First-principles data

[DD-r²SCANH with spin-orbit coupling] Tl₂CdO₂ (thallium cadmium oxide) in P3̄m1, No. 164: computed E_g = 1.42 eV
[r²SCAN] Fe₃Al₂B₂ (iron aluminum boride) in Cmmm, No. 65: computed E_g = 0.00 eV